amorphous InGaZnO4, Ga atom (neighbours O at 1.82, 1.83, 1.85 and 1.91 Å; nearest metal In at 2.92 Å; 2.92 Å from the defect) at interstitial H (charge 0; as H on metal; nearest metals Zn at 1.7 Å, Zn at 2.7 Å, Zn at 2.8 Å, Ga at 2.9 Å and Zn at 3.0 Å) by HSE06 on r2SCAN geometries (remark: a learned potential made the glass; this method's Ga and In couplings were 30 to 70% too small in two measured radicals; the isotropic part lacks core polarization; this form is never the stable one in HSE06) → isotropic ⁶⁹Ga hyperfine coupling -16.9 MHz, principal ⁶⁹Ga hyperfine value (smallest in size) -16.2 MHz, principal ⁶⁹Ga hyperfine value (middle in size) -16.9 MHz, principal ⁶⁹Ga hyperfine value (largest in size) -17.4 MHz
amorphous Ga2O3, Ga atom (neighbours O at 1.87, 1.93 and 1.96 Å; nearest metal Ga at 3.16 Å; 1.71 Å from the defect) with the most spin in its sphere at an O vacancy (charge +1; the missing O was bonded to 3 Ga; nearest metals Ga at 1.7 Å, Ga at 2.5 Å, Ga at 2.6 Å, Ga at 3.6 Å and Ga at 3.6 Å) by HSE06 on r2SCAN geometries (remark: not checked against measurements; a learned potential made the glass; this method's Ga and In couplings were 30 to 70% too small in two measured radicals; the isotropic part lacks core polarization; this form is never the stable one in HSE06) → isotropic ⁶⁹Ga hyperfine coupling 4494 MHz, principal ⁶⁹Ga hyperfine value (smallest in size) 4416 MHz, principal ⁶⁹Ga hyperfine value (middle in size) 4417 MHz, principal ⁶⁹Ga hyperfine value (largest in size) 4650 MHz